Crystal & Space group & Theory & Resistivity–mean free path product along the worst axis [×10⁻¹⁶ Ω m²] \\
\hline
Ba$_4$Mg$_3$In & P4/mmm & r²SCAN & 33.4 \\
BaSr$_2$Au & R$\bar{3}$m & r²SCAN & 560 \\
MgNiRh2C & P4/mmm & r²SCAN & 56.2 \\
Ti2Mo4Ge3C3 & C2/c & r²SCAN & 18.3 \\
Ta$_6$MoOs & I4/mmm & r²SCAN & 14.0 \\
Hf$_4$BiSbP$_2$ & P$\bar{6}$m2 & r²SCAN & 63.1 \\
Y3ZnGa3Ge2 & P-62m & r²SCAN & 29.9 \\
NiRhIrPt & P4mm & r²SCAN & 13.6 \\